With PBE0, we obtain for Cd3MgZn2S4Se2 (space group P3m1) a theoretical max. energy gap near E_F of 2.974 eV and a theoretical energy gap between occupied and unoccupied states of 2.974 eV.